DFT results

According to harmonic transition-state theory on r²SCAN+rVV10//rev-vdW-DF2, the reaction Zr(CH3)Cp2* → Zr(CH3)(Cp)* + (Cp)* on Al-terminated D023-ZrAl3(110) (remark: the same calculation in rev-vdW-DF2 missed its lab check on barriers; the barrier may be far too high, as the path may not begin at the reactant's lowest pose) has a lg(k_fwd/s⁻¹) at 200 °C of 5.0, a lg(k_fwd/s⁻¹) at 300 °C of 6.4, a lg(k_fwd/s⁻¹) at 400 °C of 7.5 and a log10 of the backward rate constant in site⁻¹ s⁻¹ at 300 °C and unit coverages of 1.8.

At the harmonic transition-state theory on r²SCAN+rVV10//rev-vdW-DF2 level, the reaction AlH3(N(CH3)3)* → AlH3* + N(CH3)3* on Al/Rh-terminated RhAl(110) precovered with 5.9 Cl per nm² (1.01 nm² of surface per periodic cell) (remark: the same calculation in rev-vdW-DF2 missed its lab check on clean surfaces' barriers; the layer rearranges into a higher form than its reference, and a lower one may exist; the barrier may be too high, as the path starts above the reactants' lowest state; only an estimate, as no saddle converged; may be too fast, as any rise to the separated fragments isn't counted) shows a lg(k_fwd/s⁻¹) at 200 °C of 1.5, a lg(k_fwd/s⁻¹) at 300 °C of 3.7 and a lg(k_fwd/s⁻¹) at 400 °C of 5.2.

According to harmonic transition-state theory on rev-vdW-DF2, the reaction Ru(acac)2(CO)2* → Ru(acac)2(CO)* + CO* on Ru(0001) precovered with 3.8 NH per nm² (1.59 nm² cell, acac: acetylacetonate) (remark: this method missed its lab check on clean surfaces' barriers; may be too fast, as any rise to the separated fragments isn't counted) has a lg(k_fwd/s⁻¹) at 200 °C of 11.3, a lg(k_fwd/s⁻¹) at 300 °C of 11.6 and a lg(k_fwd/s⁻¹) at 400 °C of 11.8.

According to harmonic transition-state theory on rev-vdW-DF2, the surface step N₂H₄* + Br* → NH₂NH* + HBr* on an Mo(321) slab carrying 6.3 preadsorbed Br atoms per nm² (1.11 nm² of surface per periodic cell) (remark: this method missed its lab check on clean surfaces' barriers; the layer rearranges into a higher form than its reference, and a lower one may exist) has a log10 of the forward rate constant in site⁻¹ s⁻¹ at 200 °C and unit coverages of -4.1, a log10 of the forward rate constant in site⁻¹ s⁻¹ at 300 °C and unit coverages of -1.0, a log10 of the forward rate constant in site⁻¹ s⁻¹ at 400 °C and unit coverages of 1.1 and a log10 of the backward rate constant in site⁻¹ s⁻¹ at 300 °C and unit coverages of 6.6.